Computed values

* CrTiNbO₆ (chromium titanium niobium oxide) in P-42₁m, #113, wavelength: 193: HSE06 with independent particles absorption coefficient at 193 nm on HSE06's bands 85.36 per μm, electronic permittivity by independent particles on HSE06's bands 5.23, Abbe number on HSE06's bands 18.0
* Mg₅CdS₆ (magnesium cadmium sulfide) in C2/m, #12, wavelength: 193: HSE06 with independent particles absorption coefficient at 193 nm on HSE06's bands 95.12 per μm, electronic permittivity by independent particles on HSE06's bands 5.21, Abbe number on HSE06's bands 22.8
* MoO₃ (molybdenum oxide) in P2/c, #13, wavelength: 193: HSE06 with independent particles absorption coefficient at 193 nm on HSE06's bands 109.64 per μm, electronic permittivity by independent particles on HSE06's bands 5.16, Abbe number on HSE06's bands 15.6; vs experimental value: MoO3 (Pnma): electronic permittivity = 5.7